Simulation summary

At the DFT-r2SCAN level, Cl diffusion along the Σ7 (321)[-111] symmetric tilt grain boundary in bcc Mo (remark: this method missed its lab check) shows a ΔE_seg (reference: most stable solute site in bulk Mo, negative = segregation favored) of -2.20 eV.